Calculated properties

gaseous C2HF, name: fluoroacetylene by ωB97M-V//ωB97X-D3(BJ) (remark: not checked against measurements; unsure, as CCSD(T) disagrees; the ion is at best metastable) → anion vertical detachment energy 1.44 eV
quartz (silicon dioxide) (P3_221, #154), H–O complex (H_i–O_i), total spin moment of 1 μB in the 0 charge state and 0 μB in the -1 charge state, with a metastable structure in the -1 charge state by HSE06 + one-dimensional multiphonon theory (remark: depends on where the coupling is taken; such values missed their lab check badly, and real capture can be far faster) → direct multiphonon capture cross-section at 300 K (electron capture at charge 0) 4.3e-23 cm², direct multiphonon capture cross-section at 150 K (electron capture at charge 0) 3.6e-24 cm², direct multiphonon capture cross-section at 450 K (electron capture at charge 0) 5.1e-22 cm², direct multiphonon capture coefficient at 300 K (electron capture at charge 0) 7.2e-16 cm³/s, activation energy of the capture cross-section near 300 K (electron capture at charge 0) 0.14 eV
gas-phase dissociative ionization e⁻ + Zr(NHMe)(OMe)3 → Zr(NHMe)(OMe)2 + OCH3⁺ (rearranged) + 2 e⁻ by ωB97M-V//ωB97X-D3(BJ) (remark: not checked against measurements) → thermochemical threshold energy at 0 K 11.99 eV
decomposition of the HF adsorbate to F and H adatoms on mixed Al/Ni-terminated NiAl(110) by harmonic transition-state theory on rev-vdW-DF2 (remark: this method missed its lab check on barriers) → log10 of the forward rate constant in s⁻¹ (200 °C) 11.9, log10 of the forward rate constant in s⁻¹ (300 °C) 11.9, log10 of the forward rate constant in s⁻¹ (400 °C) 11.8, log10 of the backward rate constant in s⁻¹ (300 °C, per site at unit coverages) 2.9, log10 of the reaction probability per collision from the gas (300 °C) -0.4
amorphous oxide with a metal composition of In:Ga:Zn = 10:1:1, O atom (neighbours In at 2.05 Å (which has 5 O), In at 2.17 Å (5 O), In at 2.18 Å (6 O), In at 2.26 Å (6 O); 3.9 Å from the defect) at interstitial H (charge -1; as H on metal; nearest metals In at 1.8 Å, In at 1.9 Å, Ga at 3.1 Å, Ga at 3.3 Å and In at 3.3 Å) by LAK ΔSCF on r²SCAN geometries (remark: not checked against measurements; a learned potential made the glass; usually not the lowest form at this charge; includes a lasting rearrangement of the glass; without the cell's charged background, about 0.2 eV higher per unit of positive charge) → core-level O 1s binding-energy shift (relative to its element's mean in the defect-free film) 0.15 eV
ligand-exchange pathway from SiH2I2 + AlH3 to SiH3I + AlH2I in the gas phase by CCSD(T)//ωB97X-D3(BJ) (remark: not checked against measurements; its basis overbinds saddles with such heavy atoms, so the barrier is probably too low) → activation enthalpy at 298 K (from separated reactants, singlet path) 1.1 kJ/mol
hafnon (hafnium orthosilicate), F-for-O substitution, charge 0, spin 1/2, about Cs symmetry, nucleus: O with 1 Si at 1.62 Å and 2 Hf at 2.10 to 2.30 Å, 1.62 Å from the atom with the most spin, mean of 2 alike by PBEsol on HSE06 geometries (remark: this charge is never the stable one) → isotropic ¹⁷O hyperfine coupling a -37.8 MHz, axial ¹⁷O hyperfine coupling b (A∥ = a + 2b) -7.90 MHz, net spin on the atom (in its Voronoi cell) 0.052 electrons
amorphous Al2O3 surface at a coverage of 7.2 F atoms per nm², C atom (bonded to 3 H and C; one of 2 alike) of intact adsorbed iPrOH, θ = 0.90 nm⁻² by r²SCAN ΔSCF on r²SCAN+rVV10 geometries (remark: not checked against measurements; one small patch, and a learned potential made the glass; the surface is metastable, as it has a lower form) → core-level C 1s binding-energy shift (relative to C bonded to 3 H and C in gaseous iPrOH) 0.78 eV, initial-state part of the C 1s shift (relative to C bonded to 3 H and C in gaseous iPrOH) 1.58 eV, final-state (screening) part of the C 1s shift (relative to C bonded to 3 H and C in gaseous iPrOH) -0.80 eV